Simulation summary

rev-vdW-DF2//r2SCAN+rVV10 gives the etch step (*Si)(*SiH)2SiH + HBr(g) → (*Si)(*SiH)SiHBr + *SiH2 (HBr breaking the Si-Si chain bond) on Si(110), with one H on each top Si atom (1.25 nm² cell) (remark: r2SCAN+rVV10 missed its lab check on barriers) an activation energy Ea with respect to the adsorbed reactant state of 1.47 eV, a barrier height relative to the separated reactants of 1.31 eV, a reverse barrier of 1.22 eV and an overall barrier height (largest energy of any state relative to any preceding state) of 1.47 eV.
HSE06-D3(BJ)//r2SCAN+rVV10 with a ωB97M-V cluster correction gives the etch step (*O)2SiF2 + H2(g) → (*O)SiHF2 + *OH (H2 breaking the Si-O back bond; once the site has reacted with 1 HF) on amorphous SiO₂ slab terminated with OH at an areal density of 4.1 nm⁻² (at the Si atom initially bonded to two F (1.57, 1.58 Å) and two O (1.60, 1.61 Å), 1.61 Å bond cleaved, 1.45 nm² surface cell) (remark: r2SCAN+rVV10 missed its lab check on barriers; one patch of a glass that a learned potential made; one site of one small amorphous model; the surface is metastable, as it has a lower form) an activation energy Ea with respect to the adsorbed reactant state of 2.49 eV, a barrier height relative to the separated reactants of 2.44 eV and a reverse barrier of 1.70 eV.